Computed values

copper gallium nitride Cu3GaN in Pm-3m, at 5 GPa / r2SCAN meta-GGA / N(E) within ~0.2 eV of E_F 0.356 states/eV per atom